Calculated properties

trigonal Ba3CaRu2O9 (P-3m1), Cu-on-Ru substitution (Cu_Ru), 25% Cu by r²SCAN (remark: doubtful: two programs disagree under PBEsol) -> change in average atomic volume 1.693 %
rhombohedral LaYPS(11-20) (R3m), 10.1 Å film by HSEsol+SOC (remark: doubtful: it includes the strain energy of another functional's geometry) -> surface energy per unit area 1.34 J m⁻²
Y3NiTe (P21/m) by PBEsol+DMFT -> computed VBM–CBM gap 0.00 eV
hexagonal LaNi2In (P63/mmc), Ba-on-La substitution (Ba_La), 1 in 8 by r²SCAN+SOC -> mean density of states in a window of roughly ±0.4 eV centred on E_F 0.697 states/eV per atom